Simulation summary

C3Si5 (space group C2/c, #15); PBE; average distance from the C site to its 4 nearest neighbors: 1.883 Å